Q: What does rev-vdW-DF2 give for one Zn atom on free-standing monolayer 1H-TaS2 with two S vacancies, one in each face and as close as they can be (remark: not checked against measurements)?
A: The energy barrier for passing through the monolayer from the landing site is 1.44 eV.

Task: estimate the HSE06+rVV10 on r2SCAN+rVV10 geometries result for one Ti atom on free-standing monolayer 1H-WSe2 with a vacancy of one W and all its six Se neighbours (remark: not checked against measurements; may not be converged; the empty opening is metastable; leaving the opening costs more; this method shows no barrier at that structure).
Answer: energy barrier for passing through the monolayer from the landing site -0.23 eV